Computed values

With binary-encounter-Bethe (BEB) theory on Hartree-Fock orbitals with an ωB97M-V threshold, we obtain for gaseous PH2Cl (name: chlorophosphine) (remark: not checked against measurements) a peak total electron-impact ionisation cross-section of 7.41 Å² and a peak position of the electron-impact ionization cross section of 65 eV.

With binary-encounter-Bethe (BEB) theory on Hartree-Fock orbitals with an ωB97M-V threshold, we obtain for gaseous Cr(acac)2 (name: bis(acetylacetonato)chromium) (remark: not checked against measurements; Hartree-Fock's electronic state may differ from DFT's) a peak total electron-impact ionisation cross-section of 30.5 Å² and a peak position of the electron-impact ionization cross section of 85 eV.

Calculations on gaseous PFCl (name: chlorofluorophosphorus) with binary-encounter-Bethe (BEB) theory on Hartree-Fock orbitals with an ωB97M-V threshold (remark: not checked against measurements) yield a peak total electron-impact ionisation cross-section of 6.93 Å² and a peak position of the electron-impact ionization cross section of 77 eV.

With binary-encounter-Bethe (BEB) theory on Hartree-Fock orbitals with an ωB97M-V threshold, we obtain for gaseous TiCl4(AsH3) (name: (arsine)tetrachlorotitanium) (remark: not checked against measurements; Hartree-Fock's electronic state may differ from DFT's) a peak total electron-impact ionisation cross-section of 19.5 Å² and a peak position of the electron-impact ionization cross section of 70 eV.

With binary-encounter-Bethe (BEB) theory on Hartree-Fock orbitals with an ωB97M-V threshold, we obtain for gaseous B(vinyl)Cl2 (name: dichloro(vinyl)borane) (remark: not checked against measurements) a peak total electron-impact ionisation cross-section of 12.2 Å² and a peak position of the electron-impact ionization cross section of 73 eV.

With binary-encounter-Bethe (BEB) theory on Hartree-Fock orbitals with an ωB97M-V threshold, we obtain for gaseous Zr(NH2) (name: amidozirconium) (remark: not checked against measurements; Hartree-Fock's electronic state may differ from DFT's; a ground state's spin is unsure) a peak total electron-impact ionisation cross-section of 9.00 Å² and a peak position of the electron-impact ionization cross section of 52 eV.

Calculations on gaseous SnMe3Cl (name: chlorotrimethyltin) with binary-encounter-Bethe (BEB) theory on Hartree-Fock orbitals with an ωB97M-V threshold (remark: not checked against measurements) yield a peak total electron-impact ionisation cross-section of 16.0 Å² and a peak position of the electron-impact ionization cross section of 68 eV.

Calculations on gaseous Co2(CO)8 (name: dicobalt octacarbonyl) with binary-encounter-Bethe (BEB) theory on Hartree-Fock orbitals with an ωB97M-V threshold (remark: not checked against measurements; its ionization threshold is unsure; Hartree-Fock's electronic state may differ from DFT's) yield a peak total electron-impact ionisation cross-section of 24.8 Å² and a peak position of the electron-impact ionization cross section of 108 eV.